First-principles data

GaPd₄La₂P₃ (P4̄m2, No. 115) by r2SCAN => magnitude of e²qQ/h at the Ga site 35.8 MHz, max. NQR freq. (Ga) 17.9 MHz
Sn₇Al₂Sr₅ (C2/m, No. 12) by r2SCAN => formation enthalpy -0.56 eV/atom
Au₂Pd₅Mn (Pbam, No. 55) by r2SCAN => maximum local spin magnetic moment μ_spin within a sphere 4.26 μB, mean spin-splitting energy over the uppermost 1 eV of the occupied bands 0.018 eV, mean spin splitting ⟨ΔE_s⟩ of the empty bands (lowest 1 eV) 0.030 eV, energy change from the most favourable altermagnetic order to the most favourable competing order 10 meV per magnetic atom
CrBeTlS₃ (Cmcm, No. 63) by r2SCAN => energy above hull (E_hull) 41 meV per atom, cohesion energy 3.97 eV/atom, volumetric mass density 5.08 g/cm³, SOC-corrected formation energy -0.905 eV/atom
Ti4Zn5Al2 (P2/m) by r2SCAN => DOS at E_F 0.45 per eV per atom
AlAu₅Cu₄ (P4/mmm, No. 123) by r2SCAN => mean atomic volume 14.8 Å³/atom
Ag₃NaF₆ (Amm2, No. 38) by r2SCAN => n-type DOS effective mass 6.1 m_0, 300 K effective density of conduction-band states N_C 3.8e+20 cm⁻³, E(next same-spin CB) − E(lowest CB) 0.32 eV, hole effective mass 7.0 m_0, m_dh* 6.0 m_0, effective density of states for holes at room temperature 3.7e+20 cm⁻³
C₂₃H₁₆O (P1̄, No. 2) by r²SCAN+rVV10 => nearest-neighbour C–H distance 1.08 Å, nearest-neighbour C–O distance 1.22 Å, d_NN(C–C) 1.37 Å
TiHf₅N₅ (C2/m, No. 12) by r2SCAN => mean net atomic charge of Hf from Bader analysis 1.63 e, mean net atomic charge of Ti from Bader analysis 1.74 e, mean net atomic charge of N from Bader analysis -1.98 e
ZnRh₂YSr (Imm2, No. 44) by r2SCAN => modulus of rigidity 30.6 GPa, modulus of elasticity in tension 82.2 GPa, Poisson ratio (ν) 0.34, volumetric mass density 7.09 g/cm³, bulk modulus under hydrostatic loading 85.8 GPa, A_U 0.58
Ni₄TiHf (F4̄3m, No. 216) by r2SCAN => elastic stiffness C11 311 GPa, elastic stiffness C12 140 GPa, elastic stiffness C44 80.2 GPa
YThAl6 (P-6m2) by r2SCAN => mean net atomic charge of Y from Bader analysis 1.49 e, mean net atomic charge of Th from Bader analysis 1.17 e, mean net atomic charge of Al from Bader analysis -0.44 e